Computed values

Q: What does SevenNet-l3i5 (machine-learned potential) give for CaNi4O8 (R-3m) (+1.5% biaxial (0001) strain at constant perpendicular cell length)?
A: The energy relative to the unstrained cell is 3.880 meV/atom and the mean in-plane stress, positive in tension is 3.325 GPa.

Q: What does r2SCAN give for Na2MgZnSTe2 (Cm)?
A: The static dielectric constant is 12.2.